Mg4Au (I4/m) by r²SCAN (remark: elastically unstable) => density ρ 4.82 g/cc